DFT results

According to PBE, Ni₄SiGe₃ in Pm, No. 6 (biaxially strained by +3% in the (001) plane) has an a of 5.511 angstrom, a cell parameter along the b axis of 3.547 angstrom, a c-axis length of 5.605 angstrom, a density of 7.285 g cm⁻³, a mean nearest-neighbour (NN) spacing of 2.356 angstrom and a shortest Ge–neighbor distance in the first coordination shell of 2.362 angstrom.
According to PBE, Cd₈SSeTe₆ in Pmm2, No. 25 (biaxially strained by +1% in the (100) plane) has an a of 4.531 angstrom, a cell parameter along the b axis of 18.49 angstrom, a c-axis length of 6.500 angstrom, a density of 5.415 g cm⁻³, a mean nearest-neighbour (NN) spacing of 2.755 angstrom and a shortest Se–neighbor distance in the first coordination shell of 2.713 angstrom.
At the PBEsol level, PtPdSe2S2 in P21/c (+1.6% biaxial strain in the (001) plane) shows an a of 5.760 angstrom, a cell parameter along the b axis of 8.126 angstrom, a c-axis length of 5.511 angstrom, a density of 6.741 g cm⁻³, a mean nearest-neighbour (NN) spacing of 2.292 angstrom and a shortest Pd–neighbor distance in the first coordination shell of 2.349 angstrom.
At the PBEsol level, YFe2 in P63/mmc (+2.25% biaxial strain in the (0001) plane) shows an a of 5.174 angstrom, a c-axis length of 8.076 angstrom, a density of 7.116 g cm⁻³, a mean nearest-neighbour (NN) spacing of 2.640 angstrom, a shortest Y–neighbor distance in the first coordination shell of 2.930 angstrom and a maximum first-shell Y–neighbour separation r_max of 3.141 angstrom.
According to PBEsol, Al₂NP in P3m1, No. 156 (biaxially strained by +2.4% in the (0001) plane) has an a of 3.544 angstrom, a c-axis length of 5.693 angstrom, a density of 2.654 g cm⁻³, a mean nearest-neighbour (NN) spacing of 2.039 angstrom, a shortest N–neighbor distance in the first coordination shell of 1.897 angstrom and a maximum first-shell N–neighbour separation r_max of 2.094 angstrom.
At the PBEsol level, SnGe₉ in Imm2, No. 44 (+1.6% [001] uniaxial strain) shows an a of 4.053 angstrom, a cell parameter along the b axis of 20.29 angstrom, a c-axis length of 5.854 angstrom, a density of 5.330 g cm⁻³, a mean nearest-neighbour (NN) spacing of 2.477 angstrom and a shortest Ge–neighbor distance in the first coordination shell of 2.460 angstrom.
According to PBE, MgNiO₂ in R3̄m, No. 166 has an a of 3.012 angstrom, a c-axis length of 14.42 angstrom, a density of 5.057 g cm⁻³ and a mean nearest-neighbour (NN) spacing of 2.110 angstrom.
According to PBE+D3(BJ), HfZrTi₂S₈ in P3m1, No. 156 (biaxially strained by +3% in the (0001) plane) has an a of 3.608 angstrom, a c-axis length of 22.17 angstrom, a density of 4.131 g cm⁻³, a mean nearest-neighbour (NN) spacing of 2.507 angstrom, a shortest S–neighbor distance in the first coordination shell of 2.467 angstrom and a maximum first-shell S–neighbour separation r_max of 2.550 angstrom.
According to PBE, Al₂PAs in P3m1, No. 156 (biaxially strained by +1.2% in the (0001) plane) has an a of 4.011 angstrom, a c-axis length of 6.478 angstrom, a density of 2.941 g cm⁻³, a mean nearest-neighbour (NN) spacing of 2.423 angstrom, a shortest Al–neighbor distance in the first coordination shell of 2.396 angstrom and a maximum first-shell Al–neighbour separation r_max of 2.489 angstrom.
At the PBEsol level, α-gallium nitride shows an a of 3.183 angstrom, a c-axis length of 5.185 angstrom, a density of 6.113 g cm⁻³ and a mean nearest-neighbour (NN) spacing of 1.946 angstrom. In the lab, it shows a = 3.189, c = 5.186 Å (wurtzite, 298 K) and a density of 6.1 g/cm³ (wurtzite, 300 K).
At the PBE level, Tl₂InGaSe₄ in I4̄2m, No. 121 (+1.5% [001] uniaxial strain) shows an a of 8.219 angstrom, a c-axis length of 6.865 angstrom, a density of 6.510 g cm⁻³, a mean nearest-neighbour (NN) spacing of 2.739 angstrom, a shortest Se–neighbor distance in the first coordination shell of 2.479 angstrom and a maximum first-shell Se–neighbour separation r_max of 2.654 angstrom.
According to PBEsol, GeSi2O6 in C222 (at 3 GPa) has an a of 5.102 angstrom, a cell parameter along the b axis of 8.919 angstrom, a c-axis length of 5.639 angstrom, a density of 2.909 g cm⁻³, a mean nearest-neighbour (NN) spacing of 1.621 angstrom and a shortest Ge–neighbor distance in the first coordination shell of 1.725 angstrom.